rev-vdW-DF2//r2SCAN+rVV10 gives Zr(NMe2)4 adsorbed on Si0.5Ge0.5(100), with OH on each dimer's Si and H on its Ge, on alternate sides of the row (intact molecule, surface coverage 0.82 nm^-2) (remark: not checked against measurements; one random arrangement of the alloy; at best metastable, as a reacted form is lower in r2SCAN+rVV10) an E_ads (negative for stable adsorption) of -1.10 eV. rev-vdW-DF2//r2SCAN+rVV10 predicts that AlMe3 adsorbed on α-cristobalite SiO2(101) with 4.9 Cl per nm² (intact molecule, surface coverage 0.61 nm^-2) (remark: not checked against measurements; counts from the monomer, though the vapour can be largely dimers; at best metastable, as a reacted form is lower in r2SCAN+rVV10) has an E_ads (negative for stable adsorption) of -0.34 eV. optB88-vdW//rev-vdW-DF2 predicts that adsorbed AlH(CH3)2 on Al-terminated RuAl(100) carrying 16.7 pre-adsorbed O per nm² (cell cross-section 1.07 nm^2) (remark: the same calculation in rev-vdW-DF2 missed its lab check on clean surfaces; the surface itself rearranges; an adsorbed state may be short-lived; it may split as it lands; the layer has a lower arrangement that the search missed) has an adsorption energy (negative values indicate binding) of -2.19 eV and a change in adsorption energy relative to the clean surface (positive = weaker binding) of -0.22 eV. optB88-vdW//rev-vdW-DF2 gives HF/Mo(111) (remark: the same calculation in rev-vdW-DF2 missed its lab check) an adsorption energy (negative values indicate binding) of -0.52 eV. rev-vdW-DF2//r2SCAN+rVV10 gives atomic O adsorbed on hydroxylated monoclinic HfO2(-111), with 2.3 terminal OH and 2.3 bridging OH per nm² (surface coverage 0.76 /nm²) (remark: not checked against measurements) an E_ads (negative for stable adsorption) of -2.84 eV and an adsorption energy using one-half the total energy of free O2 as the zero of 0.24 eV. HSE06-D3//r2SCAN+rVV10 predicts that atomic Cl adsorbed on a free monolayer of MoSe2 (coverage 0.66 per nm²) (remark: not checked against measurements) has an E_ads (negative for stable adsorption) of -0.99 eV and an adsorption energy using one-half the total energy of free Cl2 as the zero of 0.33 eV. rev-vdW-DF2 gives H2O/Ir(111), clean surface (intact molecule, surface coverage 0.98 nm^-2) (remark: the same calculation in r2SCAN+rVV10 missed its lab check) an E_ads (negative for stable adsorption) of -0.50 eV. RPBE//rev-vdW-DF2 predicts that adsorbed NH3 on Ru(0001) (cyclopentadienyl precoverage 1.3 nm⁻²) (cell cross-section 1.59 nm^2) (remark: the same calculation in rev-vdW-DF2 missed its lab check on clean surfaces) has an adsorption energy (negative values indicate binding) of -0.47 eV. RPBE//rev-vdW-DF2 predicts that Cu(iPr-amd) adsorbed on Al-terminated θ-CuAl2(001) precovered with 15.9 Al per nm² (1.83 nm² cell, iPr-amd: N,N'-diisopropylacetamidinate) (remark: the same calculation in rev-vdW-DF2 missed its lab check on clean surfaces) has an adsorption energy (negative values indicate binding) of -3.15 eV and a change in adsorption energy relative to the clean surface (positive = weaker binding) of -0.27 eV. r2SCAN+rVV10//rev-vdW-DF2 predicts that Ni(CO)4 adsorbed at the Ni-terminated (100) face of δ-Ni2Si, with axes b < a < c (remark: the same calculation in rev-vdW-DF2 missed its lab check; some starts fell apart, so it may be short-lived) has an adsorption energy (negative values indicate binding) of -2.21 eV and a reaction energy to form it from solid nickel and gaseous CH4, H2O and H2 of 7.11 eV. RPBE-D3//r2SCAN+rVV10 predicts that SiMe2(NMe2)2 adsorbed on bare α-MoO3(010) (intact molecule, surface coverage 0.77 nm^-2) (remark: not checked against measurements; the gap nearly closes, so it's sensitive to the cell and method; at best metastable, as a reacted form is lower in r2SCAN+rVV10) has an E_ads (negative for stable adsorption) of -0.97 eV. rev-vdW-DF2 predicts that AlHI2/Cu(111) (remark: this method missed its lab check) has an adsorption energy (negative values indicate binding) of -2.22 eV and a formation energy with Al(s), HI(g) and H2(g) as reference states of -3.65 eV. rev-vdW-DF2 predicts that Co(iPr-amd)2 adsorbed on Al/Co-terminated CoAl(110) (iPr-amd: N,N'-diisopropylacetamidinate) (remark: this method missed its lab check; the program warned about an electronic state) has an adsorption energy (negative values indicate binding) of -2.75 eV and a reaction energy to form it from solid cobalt and gaseous CH4, NH3 and H2 of 12.51 eV. rev-vdW-DF2 gives PH3 adsorbed on the Al/Ir termination of IrAl(110) (remark: this method missed its lab check) an adsorption energy (negative values indicate binding) of -1.79 eV. r2SCAN+rVV10//rev-vdW-DF2 predicts that AlBrI2 on Al-terminated γ-TiAl(110) (remark: the same calculation in rev-vdW-DF2 missed its lab check; some starts fell apart, so it may be short-lived; the slab's lower magnetic state isn't used) has an adsorption energy (negative values indicate binding) of -2.37 eV and a reaction energy to form it from solid aluminum and gaseous HBr, HI and H2 of -5.30 eV. RPA@PBEsol//r2SCAN+rVV10 predicts that InMe3 adsorbed on hydroxylated monoclinic ZrO2(-111), with 4.5 bridging OH per nm² (coverage 0.75 per nm², intact) (remark: not checked against measurements; a bond of the surface opens) has an E_ads (negative for stable adsorption) of -1.13 eV.